According to RPBE on rescaled r²SCAN geometries, interstitial Cl in Au in Fm-3m (under 1 bar each of HCl and H2, if no compound forms) (remark: not checked against measurements; the small cell strains the interstitial, raising its energy) has a log10 of the solubility in Cl atoms per host atom (100 °C) of -59.2, a log10 of the solubility in Cl atoms per host atom (400 °C) of -34.9 and a log10 of the solubility in Cl atoms per host atom (800 °C) of -23.6.
At the r²SCAN+rVV10 on rescaled r²SCAN geometries level, interstitial chlorine (Cl_i) in MoSi2 in I4/mmm, No. 139 (at 1 bar Cl2, assuming no compound formation) (remark: not checked against measurements) shows a log10 of the solubility in Cl atoms per host atom (100 °C) of -114.9, a log10 of the solubility in Cl atoms per host atom (400 °C) of -65.6 and a log10 of the solubility in Cl atoms per host atom (800 °C) of -42.6.